Calculated properties

When the (111) Heusler AlMnFe2 surface is calculated with r2SCAN meta-GGA, the surface energy γ is 2.2 J/m2. We ran r2SCAN meta-GGA on the (111) Zr3Lu4O12 surface (space group P-1, no. 2) and found that its surface energy γ is 1.0 J/m2. When the (001) surface of Ti5SnSb2 (space group I4/mcm) is calculated with r2SCAN meta-GGA, the surface energy γ is 1.2 J/m2. When the (010) AlTa3C surface (space group Cmcm, no. 63) is calculated with r2SCAN meta-GGA, the surface energy γ is 2.6 J/m2. When the (211) Cu7Mn surface (space group Fm-3m, no. 225) is calculated with r2SCAN meta-GGA, the surface energy γ is 1.7 J/m2. We ran r2SCAN meta-GGA on the (100) NbCaO4 surface (space group P2_1/c, no. 14) (remark: perhaps lowered by a distortion) and found that its surface energy γ is 1.1 J/m2. We ran r2SCAN meta-GGA on the (130) surface of Ti3NiO (space group Cmcm) (no spin) and found that its surface energy γ is 1.9 J/m2. When the (101) surface of CuRh2O4 (space group I41/amd) is calculated with r2SCAN meta-GGA, the surface energy γ is 1.5 J/m2. We ran r²SCAN+D4 on the (310) P surface (space group C2/m, no. 12) and found that its surface energy γ is 0.1 J/m2. When the (001) KRbSiO3 surface (space group Ama2, no. 40) is calculated with r2SCAN meta-GGA, the surface energy γ is 0.3 J/m2. We ran r2SCAN meta-GGA on the (10-14) ScKTe2 surface (space group R-3m, no. 166) and found that its surface energy γ is 0.3 J/m2. We ran r2SCAN meta-GGA on the (116) HfGa2-type Al2Ti surface and found that its surface energy γ is 1.6 J/m2. When the (110) Bi2O2S surface (space group Pnnm, no. 58) is calculated with r²SCAN+rVV10, the surface energy γ is 0.8 J/m2. When the (210) surface of Mg3NF3 (space group Pm-3m) is calculated with r2SCAN meta-GGA, the surface energy γ is 1.4 J/m2. We ran r2SCAN meta-GGA on the (0001) Zn2SrP2 surface (space group P-3m1, no. 164) and found that its surface energy γ is 0.6 J/m2. When the (010) NaH5P2O6 surface (space group Cc, no. 9) is calculated with r2SCAN meta-GGA, the surface energy γ is 0.3 J/m2.